- a-InGaZnO4 cooled at a rate of 3 × 10¹² K/s, O atom (neighbours Zn at 1.97 Å (which has 4 O), Zn at 1.98 Å (4 O), In at 2.22 Å (6 O), In at 2.35 Å (5 O); 2.48 Å from the defect) at an O vacancy holding one H (charge +1; as H on metal; the missing O was bonded to 2 In and 1 Zn; nearest metals Zn at 2.1 Å, In at 2.1 Å, In at 2.1 Å, Ga at 3.0 Å and Zn at 3.5 Å): HSE06 on r²SCAN geometries (remark: such values missed their lab check; a learned potential made the glass) electric quadrupole coupling constant C_Q of the O-17 nucleus -4.44 MHz, asymmetry parameter of the nuclear quadrupole interaction 0.69